Computed values

formula; space group; case; expt.; theory; result
cubic NbO; Pm-3m; -; density = 7.3 g/cm³ (cubic, theoretical density), cohesive energy = 7.3 eV per atom (heat of atomization of crystalline solid); DFT-r2SCAN; "density 7.23 g/cm³; energy above competing phases -51 meV/atom; cohesive energy 6.85 eV/atom; states at Fermi level 0.35 per eV per atom"
stannite SnHgCu2Se4; I-42m; -; density = 6.514 g/cm³ (tetragonal, calculated from X-ray lattice parameters); DFT-r2SCAN; "density 6.41 g/cm³; energy above competing phases -1 meV/atom; cohesive energy 3.04 eV/atom; states at Fermi level 0.01 per eV per atom"
orthorhombic BiCaBaSbO6; P222; -; -; DFT-r2SCAN; "density 6.75 g/cm³; energy above competing phases 66 meV/atom; cohesive energy 4.80 eV/atom"
orthorhombic GaFeMn; Pnma; -; -; DFT-r2SCAN; "density 7.57 g/cm³; energy above competing phases 12 meV/atom; cohesive energy 3.73 eV/atom; states at Fermi level 0.40 per eV per atom"
Cd2ZnS3; Cmc21; -; -; DFT-r2SCAN; "density 4.60 g/cm³; energy above competing phases 4 meV/atom; cohesive energy 2.94 eV/atom"
orthorhombic Ga6Fe6Y; Immm; -; -; DFT-r2SCAN; "density 7.57 g/cm³; energy above competing phases -4 meV/atom; cohesive energy 4.06 eV/atom; states at Fermi level 0.42 per eV per atom"
tetragonal Sc2SrF8; I-42m; -; -; DFT-r2SCAN; "density 3.50 g/cm³; energy above competing phases 38 meV/atom; cohesive energy 5.76 eV/atom"
trigonal Ba6N3H2Br; P-3m1; -; -; DFT-r2SCAN; "density 5.09 g/cm³; energy above competing phases 11 meV/atom; cohesive energy 3.64 eV/atom"
orthorhombic IrSc3O; Cmcm; -; -; DFT-r2SCAN; "density 7.07 g/cm³; energy above competing phases 40 meV/atom; cohesive energy 6.19 eV/atom; states at Fermi level 0.68 per eV per atom"
rhombohedral SnPb3Te4; R-3m; -; -; r²SCAN+rVV10; "density 7.73 g/cm³; energy above competing phases 3 meV/atom; cohesive energy 3.28 eV/atom"
orthorhombic Pd3NaH2; Cmmm; -; -; DFT-r2SCAN; "density 8.36 g/cm³; energy above competing phases 17 meV/atom; cohesive energy 3.20 eV/atom; states at Fermi level 0.24 per eV per atom"
rhombohedral ScGeSe3; R-3; -; -; DFT-r2SCAN; "density 4.53 g/cm³; energy above competing phases 12 meV/atom; cohesive energy 4.21 eV/atom"
cubic BiIn; F-43m; -; -; r²SCAN+rVV10; "density 7.10 g/cm³; energy above competing phases -39 meV/atom; cohesive energy 2.64 eV/atom; states at Fermi level 0.02 per eV per atom"
tetragonal Zn2Na4Rb2O5; P4_2/mnm; spin-paired calculation; -; r²SCAN+rVV10; "density 3.74 g/cm³; cohesive energy 3.31 eV/atom"
tetragonal AlReGe; P4/nmm; -; -; DFT-r2SCAN; "density 11.05 g/cm³; energy above competing phases 33 meV/atom; cohesive energy 5.18 eV/atom"
orthorhombic Mn2ReB; Cmcm; -; -; DFT-r2SCAN; "density 11.63 g/cm³; energy above competing phases -2 meV/atom; cohesive energy 5.30 eV/atom; states at Fermi level 0.32 per eV per atom"